First-principles data

## monoclinic hafnium(IV) oxide (P2_1/c, no. 14), complex formed by a niobium dopant on a hafnium site and a sulfur dopant on an oxygen site, charge 0, spin 1/2, on the O site with 3 Hf at a mean 2.08 Å, about C1 symmetry, nucleus: O with 1 Nb at 2.11 Å and 3 Hf at 2.15 to 2.24 Å, 2.11 Å from the atom with the most spin, the higher in isotropic coupling's size of 2 such
PBEsol on HSE06 geometries results
isotropic ¹⁷O hyperfine constant A_iso: 0.36 MHz
electron–nuclear dipolar coupling constant T for ¹⁷O (A∥ = A_iso + 2T): -6.33 MHz
¹⁷O quadrupolar coupling constant C_Q: 0.74 MHz
atomic spin population (Voronoi partitioning): 0.053 electrons

## monoclinic ZrO2 (P21/c), Hf on Zr's site next to Si on Zr's site, charge -1, spin 1/2, about C1 symmetry, nucleus: O with 1 Si at 1.69 Å and 2 Zr at 2.15 Å, 1.69 Å from the atom with the most spin
HSE06 hybrid DFT results
isotropic ¹⁷O hyperfine constant A_iso: -31.0 MHz
electron–nuclear dipolar coupling constant T for ¹⁷O (A∥ = A_iso + 2T): -8.12 MHz
¹⁷O quadrupolar coupling constant C_Q: 2.44 MHz
electric field gradient asymmetry parameter: 0.86
atomic spin population (Voronoi partitioning): 0.047 electrons
s-projected spin magnetization within the atom's PAW sphere: 0.004 electrons